(101) surface of α-cristobalite SiO2 with 4.9 Q³ silanols per nm², reaction O-SiH2Me* + H2O → O-SiHMe(OH)* + H2 (co-reactant's ligand exchange; following O-H* + SiH3Me → O-SiH2Me* + H2; the grafted Si is bonded to one O of the surface), lateral cell size 1.63 nm²
functional: r2SCAN+rVV10
remark: charges from the smooth valence density
Bader partial charge q of the Si reaction center in the transition state: 2.94 e